Computed values

We ran HSE on Ta6FeIr [Pm-3] and found that its heat of formation is -0.2 eV per atom.
We ran GGA-PBEsol on Hf2TiVTa4Ge4 [Amm2] and found that its heat of formation is -0.5 eV per atom.
We ran GGA-PBEsol on SnHgS2 [P-3m1] and found that its heat of formation is -0.3 eV per atom.
When SnAg2InBi [P3m1] is calculated with PET-MAD-S 1.6 (machine-learned potential), the heat of formation is 0.1 eV per atom.